- Sc5Ru4Cu (P4/mmm, #123): r²SCAN formation energy -0.55 eV/atom
- SrAgZnF6 (C2/c, #15): r²SCAN formation energy -2.66 eV/atom
- CrTiVTe4 (Cm, #8): r²SCAN formation energy -0.64 eV/atom
- PuGeF7 (P21, #4): r²SCAN formation energy -3.33 eV/atom
- Mn2PdAl3 (P4/mmm): r²SCAN formation energy -0.50 eV/atom
- RbHg3Br7 (C2/m, #12): r²SCAN+rVV10 formation energy -0.80 eV/atom
- Bi5Rh2O12 (C2/m, #12): r²SCAN formation energy -1.13 eV/atom
- Pu2F5 (Ibam, #72): r²SCAN formation energy -4.00 eV/atom
- La2YGa2 (C2/m, #12): r²SCAN formation energy -0.54 eV/atom
- Zr2Ta4C3P3 (C2/c): r²SCAN formation energy -1.00 eV/atom
- ZnSn2F6 (C2/m, #12): r²SCAN+rVV10 formation energy -2.40 eV/atom
- Li8As2Se (Immm, #71): r²SCAN formation energy -0.95 eV/atom